Simulation summary

scheelite-type BaWO4 (space group I41/a), Ca substituting for Ba, 1 in 8; r2SCAN+rVV10; calculated width of the largest electronic gap close to EF: 5.083 eV; calculated energy gap between occupied and unoccupied states: 5.083 eV